Computed values

formula  space group  system  theory  result
WAg2Ni  Pmmm  -  EAM (force field)  lowest optical phonon at the zone centre (negative if imaginary) 36.71 cm⁻¹
indium(I) chloride  Cmcm, no. 63  (001) biaxial strain, ε∥ = +1.5%, ε⊥ = 0  HSE06  theoretical smallest direct gap 2.014 eV